DFT results

According to HISS, N replacing O near the interface of an amorphous HfO2 layer on amorphous In3GaZn2O8 (6.4 Å into the amorphous In3GaZn2O8 from interface 1, at a site bonded to 1 Ga + 2 In + 1 Zn) (remark: one site in one model; a metastable level in HSE06; includes a wider rearrangement of the stack; the same calculation in HSE06 missed its lab check) has a transition level above valence band of amorphous In3GaZn2O8 (+3/+2) of 1.57 eV and a transition level above valence band of amorphous In3GaZn2O8 (+1/0) of 1.91 eV.